Computed values

Crystal; Case; Method; Remark; Result
gas-phase dissociative electron attachment e⁻ + ZrPhCl3 → ZrPhCl2 + Cl⁻; -; r²SCAN-D4//ωB97X-D3(BJ); not checked against measurements; thermodynamic energy threshold E_thr at 0 K 1.55 eV
trisilylamine adsorbed on 4H-SiC(0001), with one H on each top Si atom; molecular adsorbate, areal density 1.02 nm⁻²; RPBE-D3//r²SCAN+rVV10; not checked against measurements; adsorption energy, negative when adsorption is favourable -0.39 eV
As-substituted Si₃Ge (P-4m2, 3.12% of Ge atoms replaced, dopant density 3.8×10²⁰ cm⁻³); ordered alloy, periodically repeated neutral dopants, lattice constants fixed at the undoped r2SCAN values, no SOC; HSE06 on r²SCAN geometries; "not checked against measurements; the sampled k-points may miss some valleys"; Fermi energy EF above the conduction-band minimum (CBM) 0.314 eV
α-aluminum oxide; Al-site C (CAl), charge +1, C3 symmetry, atom: the defect's C, with 3 O as neighbours; DFT-r2SCAN; -; "highest single-atom vibrational wavenumber with all other atoms frozen 1233 cm-1; middle principal Einstein frequency of the atom with the rest of the lattice held fixed 1230 cm-1; lowest vibrational wavenumber from the single-atom partial Hessian (all other atoms frozen) 719 cm-1"